DFT results

CdPb2SeTe2 (space group P3m1, No. 156), neutral tellurium vacancy (V_Te) (next to 3 Cd and 3 Pb), 24-atom cell by SOGGA => computed electronic gap between occupied and empty levels 0.000 eV
ScAu (space group Pm-3m), (110) surface, 19.0 Å film by PET-MAD-S 1.6 (machine-learned potential) => surface energy γ 1.25 J m⁻²
BeZnTe2 (space group I-42d), Ga substituting for Zn, 1 in 8 by HSE06 (remark: doubtful) => total spin magnetic moment of the cell 0.500 μ_B, maximum local spin moment 0.136 μ_B
Nb4InC2Bi (11-20) (space group P-6m2, No. 187), 8.1 Å film by BEEF-vdW => computed energy gap 0.00 eV
Hf6Sn2Ge, (10-10) film, about 13 Å thick (on the ordered crystal's own axes), with Pb for the outermost Sn by r²SCAN => work function φ 3.98 eV
Ni2YLaGe4 (110) (space group Amm2, No. 38), 7.4 Å film by r²SCAN => D(E) averaged from about 0.2 eV below to about 0.2 eV above E_F 0.549 states/eV per atom
U2PN2 (space group P-3m1, No. 164) by HSE06 (remark: doubtful: the cells may be in different spin or electronic states, so their differences needn't come from the stated change) => D(E) averaged from about 0.4 eV below to about 0.4 eV above E_F 0.279 states/eV per atom
SnHgBaS4 (space group Ama2, No. 40), neutral mercury vacancy (V_Hg), 28-atom cell, from the pure elements by HSE06 (remark: doubtful: it includes the strain energy of another functional's geometry) => ΔE_f 3.49 eV
CdRbGeAs2 (110) (space group P-1, No. 2), 12.5 Å film by HISS (remark: doubtful: it includes the strain energy of another functional's geometry) => surface energy γ 0.28 J m⁻²
Li3CeBi2 (space group C2/m) by GGA-PBEsol => magnetization M 0.16 Bohr magnetons per atom
AlP3 (space group R-3m, No. 166) by HSE12 => computed energy gap 0.00 eV
CuInSe2 (space group C2) by rev-vdW-DF2 (remark: doubtful: the gap is so narrow that the bands may be crossed or inverted) => computed energy gap 0.04 eV; vs measured: CuInSe2 (chalcopyrite, I-42d): band gap 1.04 eV
ordered FeNi6Al0.5Ga0.5 (space group I4/mmm, No. 139) by PBEsol+DMFT => long-time d-shell moment in the paramagnet (maximum over sites) 2.500 μ_B, largest instantaneous d-shell moment m_inst 2.744 μ_B
Cu8BaP4 (100) (space group P-1, No. 2), 15.1 Å film by PET-OMat-S (machine-learned potential) => surface energy γ 0.90 J m⁻²
InKSe (space group Cmcm, No. 63) by GGA-PBEsol => arithmetic mean of the Voigt and Reuss shear moduli 13.33 GPa, E_Hill 34.09 GPa, Poisson's ratio ν_H in the Hill approximation 0.279, longitudinal sound speed in the polycrystalline material 3.221 km s⁻¹, speed of sound (shear waves, polycrystal) 1.784 km s⁻¹, Debye temperature derived from elastic moduli 188.8 K
rock-salt NbC (space group Fm-3m, No. 225) by SOGGA => D(E) averaged from about 0.4 eV below to about 0.4 eV above E_F 0.381 states/eV per atom
TaZr5Sb2 (space group C2/c, No. 15), antimony-site arsenic (As_Sb), 1 in 8 by r²SCAN => D(E) averaged from about 0.4 eV below to about 0.4 eV above E_F 0.777 states/eV per atom
Cu3CaS3 (space group R-3, No. 148) by r²SCAN => D(E) averaged from about 0.4 eV below to about 0.4 eV above E_F 0.638 states/eV per atom
Ca2GeP2 (space group Cmc2_1, No. 36) by GGA-PBEsol (remark: without LO-TO splitting) => highest-frequency Γ mode without LO–TO splitting 330 1/cm
CuAg2SbSe4 (100) (space group I-42m, No. 121), 11.5 Å film by rev-vdW-DF2 (remark: doubtful: it includes the strain energy of another functional's geometry) => surface energy γ 0.47 J m⁻²
CrSrF4 (space group I4/mcm, No. 140), fluorine-site chlorine (Cl_F), 1 in 16 by TASK => total spin magnetic moment of the cell 16 μ_B, maximum local spin moment 3.863 μ_B
CaLaSe2 (space group I41/amd), (001) surface, 14.8 Å film by r²SCAN+SOC (remark: doubtful: it includes the strain energy of another functional's geometry) => surface energy γ 0.51 J m⁻²
Pd12Ca (space group P6/mmm, No. 191) by r²SCAN => lattice constant a 5.229 Å, length of lattice vector c 9.032 Å
Na5HClF3 (space group Cm, No. 8) by GGA-PBEsol (remark: doubtful) => hole effective mass (harmonic mean over directions) 3.394 m_0